Calculated properties

tetragonal Ni₅B₃ [I4/mcm] was studied in r2SCAN, from the optical spectrum, where its plasma frequency ωp of the free electrons equals 3.61 eV.
Within r2SCAN+U, monoclinic Cu₂CoSiO₅ [C2/m] (remark: without LO-TO splitting) is found to have an ω_max(Γ) of 964 cm⁻¹.
Within DD-r2SCANH with spin-orbit coupling, tetragonal Hf₃GeO₈ [I4̄2m] is found to have a minimum direct energy gap less the fundamental gap with the dielectric-dependent hybrid DD-r²SCANH of 0.15 eV.
Within DFT (r2SCAN), orthorhombic SrCu₂O₃ [Cmmm] is found to have a rigidity modulus of 52 GPa and an E-modulus of 135 GPa.